First-principles data

* Zr5CuSb3 in P63/mcm, Au substituting for Cu, 1 in 4: HSE06 substitution energy E_sub -0.49 eV
* Cu2IrMg3 in P-3m1: SevenNet-l3i5 (machine-learned potential) compression modulus 98 GPa
* Mn6Ge2P in P-62m, (10-10) facet, 10.9 Å film: r2SCAN magnetization M 2.14 μB/atom
* KAuTe in P63/mmc: HSE06 computed energy gap between occupied and unoccupied states 0.055 eV
* AlPd4 in P213: r2SCAN length of lattice vector a 6.650 Å, crystal density 10.22 g cm⁻³, average distance from each atom to its closest neighbor 2.584 Å, minimum atomic pair distance r_min 2.499 Å
* Hf3CuGa3 in C2/m, Zr substituting for Hf (9-fold site), 1 in 18: r2SCAN+SOC average DOS within approximately ±0.4 eV of the Fermi level 0.531 states/eV per atom
* PbMo7Nb4Ti4 in Imma, far pair: r2SCAN (remark: doubtful) defect–defect interaction energy (negative if attractive) 0.527 eV
* Ba2VO4 in I4/mmm: optPBE-vdW average DOS within approximately ±0.4 eV of the Fermi level 0.440 states/eV per atom, spin polarization around the Fermi energy 76.28 %, highest spin magnetic moment among all atomic sites 0.803 μB
* LaVO4 in P4/nbm, (100) surface, 11.5 Å film: HISS ionization potential (IP) 8.66 eV
* ordered ReS0.5Se1.5 in P-1, two-dimensional (2D) nanosheet, 3 layers: optB88-vdW CBM depth below vacuum 4.16 eV
* V2CGe in R3m, (11-20) facet, 5.9 Å film: PBEsol electron work function 3.97 eV
* Mo5W4Nb in P4/mmm: PET-MAD-S 1.6 (machine-learned potential) volume per atom 16.1 Å^3/atom
* Co3Pt4Ni2 in C2/m, (100) surface, 7.8 Å film: PBEsol electron work function 4.83 eV
* Zr2SSe2Te in Cm: rev-vdW-DF2 average DOS within approximately ±0.2 eV of the Fermi level 0.098 states/eV per atom
* Pt2Te3 in R-3c, substitutional Au on the Pt site (AuPt), 1 in 12: PBEsol average DOS within approximately ±0.4 eV of the Fermi level 0.466 states/eV per atom
* Pt2Co3Fe5 in P4/mmm, (101) facet, 10.8 Å film: PBEsol surface energy 2.64 J/m²
* Ga3Ni4Y2Si in P-4m2, neutral Ni vacancy (VNi) (site 2 of 3), 30-atom cell, from the pure elements: r2SCAN+rVV10 defect formation enthalpy ΔHf 1.03 eV
* SnTa4C2As in P-6m2, neutral Ta interstitial (Ta_{i}), 32-atom cell, from the pure elements: SevenNet-l3i5 (machine-learned potential) defect formation enthalpy ΔHf 5.23 eV
* rutile GeO2 in P42/mnm, Mo substituting for Ge, 1 in 16: r2SCAN length of lattice vector a 4.425 Å, lattice constant c 2.894 Å, mean distance between the dopant and its 6 nearest neighbours 1.989 Å, ΔV_atom/V_atom 1.497 %
* ZnInLaTe3 in P21/m: PBEsol Debye temperature from elastic constants 164.9 K
* ordered PbSe0.5Te0.5 in I41/amd, (100) facet, 12.6 Å film: r2SCAN ionization potential (IP) 4.66 eV
* Mn5B2Ge in Fmmm, substitutional O on the B site (OB), 1 in 8: r2SCAN substitution energy E_sub 0.08 eV
* In3PSb2 in P-3m1: r2SCAN (remark: doubtful: it includes the strain energy of another functional's geometry) formation enthalpy -0.04 eV atom⁻¹
* ordered Hf0.875Ti0.125C in C2/m: BEEF-vdW (remark: doubtful: it includes the strain energy of another functional's geometry) formation enthalpy -0.97 eV atom⁻¹